## CuIn3P2S2 (P-4m2)
r2SCAN+rVV10 results
bulk modulus B0: 73 GPa

## V3Zr2Si4 (P21/c, no. 14)
r²SCAN results
bulk modulus B0: 176 GPa

## IrLaAs (I41md, no. 109)
r²SCAN results
bulk modulus B0: 125 GPa

## BeTa (Cmcm, no. 63)
r²SCAN results
bulk modulus B0: 194 GPa

## WLa2SrO7 (P21/c, no. 14)
r2SCAN+rVV10 results
bulk modulus B0: 103 GPa

## PdMgF6 (R-3, no. 148)
r²SCAN results
bulk modulus B0: 39 GPa

## HfMgF6 (Fm-3m, no. 225)
r²SCAN results
bulk modulus B0: 83 GPa

## ThFeC (P42/mmc)
r²SCAN results
bulk modulus B0: 134 GPa